DD-PBE0 on HSE06 geometries predicts that the (F_{O} + V_{Mg}) complex in rock-salt magnesium oxide (charge 0, spin 1/2, about C4v symmetry, nucleus: O with 6 Mg at 2.08 to 2.14 Å, 2.94 Å from the atom with the most spin, mean of 4 alike) (remark: HSE06, which gave the structure, may spread the hole too far) has an isotropic hyperfine parameter a for ¹⁷O of -2.54 MHz, an electron–nuclear dipolar coupling constant T for ¹⁷O (A∥ = A_iso + 2T) of -4.16 MHz, an oxygen-17 quadrupole coupling constant (QCC) of -0.66 MHz and a Voronoi spin population of the atom of 0.022 electrons.